Computed values

When the (001) surface of Ni5GeAs2 (Immm) (11.2 Å film) is calculated with r2SCAN meta-GGA, the DOS near E_F (about ±0.2 eV) is 0.584 states/eV per atom.
We ran DFT (PBEsol) on the neutral point defect Sc_Cu in ScNi₄Cu (F4̄3m) (supercell of 24 atoms) and found that its DOS near E_F (about ±0.4 eV) is 0.842 states/eV per atom.
We ran HSEsol on a sheet of ordered MoSe₁.₅Te₀.₅ and found that its computed widest DOS gap near the Fermi level E_F is 1.793 eV and its computed ε(lowest unoccupied) − ε(highest occupied) is 1.793 eV.
We ran PBEsol+DMFT on the (0001) surface of Y3Co2 (P-3m1) (11.6 Å film) and found that its computed band-gap energy is 0.00 eV.
We ran MN15 on ordered Mg₀.₃₇₅Zn₀.₅Cd₀.₁₂₅S₀.₂₅Se₀.₂₅Te₀.₅ (P1) (remark: doubtful: it includes the strain energy of another functional's geometry) and found that its mixing energy relative to Zn₂Cd₂SSeTe₂ and Mg₂Zn₂SSeTe₂ in the P4̄ structure is -1.034 meV/atom.
We ran SevenNet-l3i5 (machine-learned potential) on the point defect Mg_Mn in MnFeAs (F4̄3m) (substituted fraction x = 1/8) and found that its energy of substitution is 0.84 eV.
We ran HISS on Pd₃Bi (Pmma) and found that its DOS near E_F (about ±0.4 eV) is 0.339 states/eV per atom.
When HfZrPd2Ge4 (P4mm) is calculated with DFT (PBEsol), the cell volume per atom is 16.7 Å³/atom.